Calculated properties

## kesterite AgCuZnSnSe$_4$
the study of doping limits (r2SCAN+rVV10, against HSE06's band edges) results
CBM energy minus n-type Fermi-level pinning energy: 0.138 eV
p-type dopability limit above the valence band edge: 0.13 eV

## AgCu$_2$PS$_4$ (space group #31)
the study of doping limits (r2SCAN, against HSE06's band edges) results
CBM energy minus n-type Fermi-level pinning energy: 1.47 eV

## Ag2ZnSnTe4 (space group I-4)
the study of doping limits (r2SCAN, against HSE06's band edges) results
CBM energy minus n-type Fermi-level pinning energy: 0.15 eV
p-type dopability limit above the valence band edge: -0.10 eV
max(n-type doping limit below CBM, p-type doping limit above VBM): 0.15 eV

## Sc2GeTe4 (space group Fd-3m)
the study of doping limits (r2SCAN+rVV10, against HSE06's band edges) results
CBM energy minus n-type Fermi-level pinning energy: 0.94 eV
p-type dopability limit above the valence band edge: -0.58 eV

## ordered AgGaTe$_{1.5}$S$_{0.5}$ (space group #5)
the study of doping limits (r2SCAN+rVV10, against HSE06's band edges) results
CBM energy minus n-type Fermi-level pinning energy: 0.57 eV
p-type dopability limit above the valence band edge: -0.15 eV

## Ba$_2$CuScO$_4$ (space group #123)
the study of doping limits (r2SCAN, against HSE06's band edges) results
CBM energy minus n-type Fermi-level pinning energy: 0.733 eV
p-type dopability limit above the valence band edge: 0.51 eV

## Cs$_2$Zn$_3$Te$_4$ (space group #72)
the study of doping limits (r2SCAN, against HSE06's band edges) results
CBM energy minus n-type Fermi-level pinning energy: 0.58 eV
p-type dopability limit above the valence band edge: 0.26 eV

## ordered Mg$_{0.25}$Hg$_{0.75}$Se (space group #215)
the study of doping limits (r2SCAN+rVV10, against HSE06's band edges) results
CBM energy minus n-type Fermi-level pinning energy: -0.57 eV
p-type dopability limit above the valence band edge: 0.07 eV